[MACE-MPA-0 (machine-learned potential)] scandium lead tantalum selenide ScPb₂TaSe₆ in Fm3̄m: softest optical mode frequency at q = 0 (negative if unstable) = -101.5 cm⁻¹
[EAM (force field)] Fe2PtPd2Ni3 in Pmm2: softest optical mode frequency at q = 0 (negative if unstable) = 97.51 cm⁻¹
[PBE] cubic LaAlO3 in Pm-3m, +2% uniaxial strain along [110], other dimensions held: softest optical mode frequency at q = 0 (negative if unstable) = 103.5 cm⁻¹
[PBE] K2S in Fm-3m: softest optical mode frequency at q = 0 (negative if unstable) = 123.5 cm⁻¹, one-third of the trace of the high-frequency dielectric tensor = 3.099
[PBEsol] scandium gallium nitride ScGaN₂ in P4/mmm, using the ScAlN₂ cell parameters: softest optical mode frequency at q = 0 (negative if unstable) = 151.5 cm⁻¹
[PET-MAD-S 1.6 (machine-learned potential)] Mg5S4Se in R3m: softest optical mode frequency at q = 0 (negative if unstable) = 45.18 cm⁻¹
[SevenNet-0 (machine-learned potential)] GeHfO4 in Cmmm: softest optical mode frequency at q = 0 (negative if unstable) = 133.3 cm⁻¹
[PET-OMat-S (machine-learned potential)] TiRuPtSi2 in I-4m2: softest optical mode frequency at q = 0 (negative if unstable) = 68.45 cm⁻¹